Simulation summary

With r2SCAN meta-GGA, we obtain for Ru substituting for Pb in rock-salt PbSe [Fm-3m] (1 in 16) a substitution energy of 3.07 eV. Calculations on Lu_Ba in Ba2BiTaO6 (barium bismuth tantalum oxide) [C2/m] (1-in-6 replacement) with r2SCAN-L yield a substitution energy of 0.60 eV. Calculations on F_O in BaAuO2 (barium gold oxide) [P6_3/mmc] (1-in-16 replacement) with r2SCAN meta-GGA yield a substitution energy of -2.54 eV. With SG4, we obtain for Lu_Sn in alpha-Sn (1-in-32 replacement) (remark: doubtful: it includes the strain energy of another functional's geometry) a substitution energy of 1.15 eV. With DFT (PBEsol), we obtain for Sn_Sb in Sr3SbBr3 [Pm-3m] (1-in-4 replacement) a substitution energy of 1.99 eV. Calculations on La_Sc (site 1 of 5) in Sc12TiAl3 intermetallic [P4/mmm] (1-in-24 replacement) with SG4 yield a substitution energy of 0.30 eV. With HSE06 hybrid DFT, we obtain for Cr_Pt in PtN2 (platinum nitride) [Pa-3] (1-in-8 replacement) (remark: doubtful: it includes the strain energy of another functional's geometry) a substitution energy of -0.84 eV. Calculations on Li_Ga in Ca3Ir2Ga intermetallic [R-3c] (1-in-4 replacement) with r2SCAN meta-GGA yield a substitution energy of 1.85 eV. With DFT (PBEsol), we obtain for Pb_Ca in CaF2 (calcium fluoride) [Fm-3m] (1-in-16 replacement) a substitution energy of 5.08 eV. Calculations on S_O (3-fold site) in fergusonite LuNbO4 [C2/c] (1-in-16 replacement) with DFT (PBEsol) yield a substitution energy of 4.27 eV. Calculations on Na_Si in fluorite-type CoSi2 [Fm-3m] (1-in-16 replacement) with r2SCAN meta-GGA yield a substitution energy of 3.37 eV. Calculations on Ag_Cu in Y2Rh3Cu intermetallic [R-3m] (1-in-4 replacement) with optB88-vdW (remark: doubtful: it includes the strain energy of another functional's geometry) yield a substitution energy of 0.55 eV. With vdW-DF2, we obtain for Sn substituting for Ge in GeSi11 [R3] (1 in 4) a substitution energy of 0.61 eV. With PET-MAD-S 1.6 (machine-learned potential), we obtain for Cu_Au (12-fold site) in MgAu5Al intermetallic [P4/mmm] (1-in-20 replacement) a substitution energy of 0.37 eV. Calculations on Zr substituting for Sc (5-fold site) in Sc3AlO6 [C2/m] (1 in 12) with DFT (PBEsol) yield a substitution energy of 1.81 eV. Calculations on Cu substituting for Au (site 1 of 2) in BaLaAu4 [I-4m2] (1 in 20) with PET-MAD-S 1.6 (machine-learned potential) yield a substitution energy of 0.74 eV.